Calculated properties

With PET-OMAD-S (machine-learned potential), we obtain for Sr₂Pd₅Cd₅ [P6̄m2, #187] a C44 of 32.88 GPa.